InGaZnO₄ with an amorphous structure, O atom (bonded to 2 Ga and 1 Zn; 3.58 Å from the defect) at an O vacancy holding one H (charge +1; as H on metal; the missing O was bonded to 1 In and 2 Ga; nearest metals Ga at 1.9 Å, Ga at 2.1 Å, In at 2.3 Å, Zn at 2.8 Å and Zn at 3.1 Å); DFT-r2SCAN (remark: such values missed their lab check; a learned potential made the glass; includes a lasting rearrangement of the glass); NQCC C_Q for ¹⁷O: 4.38 MHz; electric field gradient asymmetry parameter: 0.41